First-principles data

1. α-cristobalite SiO2(101) with 4.9 single silanols per nm², band of the antisymmetric Si-O stretch of O bonded to two Si (one mode per cell) at the reacting site before the step Si-O-H* + HfCl4 → Si-O-HfCl3* + HCl (earlier: SiCl4 binds at O-H and loses Cl as HCl, then H2O replaces the grafted group's Cl with OH, releasing HCl (three times)), 1.6 nm² cell: r²SCAN+rVV10 (remark: not checked against measurements) per-cell infrared absorption intensity for light polarized normal to the surface 320 km/mol
2. Si(100)-(2×1) with coadsorbed OH and H (one pair per dimer, all OH along one edge of the dimer row), band of the Mo-Cl stretch of Cl bonded to Mo (mixed with the skeletal bend at Mo bonded to Cl and three O; one mode per cell) at the reacting site before the step O-H* + O-MoO2Cl* → (O)2MoO2* + HCl (earlier: MoO2Cl2 binds at O-H and loses Cl as HCl), 1.2 nm² cell: r²SCAN+rVV10 (remark: not checked against measurements) per-cell infrared absorption intensity for light polarized normal to the surface 24 km/mol